First-principles data

Calculations on ordered CuGaSe0.5S1.5 (space group #139) with SevenNet-0 (machine-learned potential) (remark: doubtful: the cell and its end members may not have kept one structure) yield a mixing energy relative to CuGaSe2 and CuGaS2 in the P4/mmm structure of 20.22 meV atom⁻¹. Calculations on ordered CuGaSe1.5S0.5 (space group #139) with SevenNet-0 (machine-learned potential) (remark: doubtful: the cell and its end members may not have kept one structure) yield a mixing energy relative to CuGaSe2 and CuGaS2 in the P4/mmm structure of -0.829 meV atom⁻¹.